Calculated properties

r2SCAN gives an O atom (bonded to 1 Ga and 2 Zn; 3.68 Å from the defect) at interstitial H (charge -1; as a hydroxyl; nearest metals Ga at 2.3 Å, Zn at 2.4 Å, Zn at 2.7 Å, Ga at 2.8 Å and In at 2.9 Å) in amorphous InGaZnO4 of low density (5.53 g/cm³) (remark: such values missed their lab check; a learned potential made the glass; metals trap two of the electrons, and in HSE06 such forms are almost never as stable as charge +1) a ¹⁷O QCC (C_Q) of 5.59 MHz and a quadrupolar asymmetry of 0.54.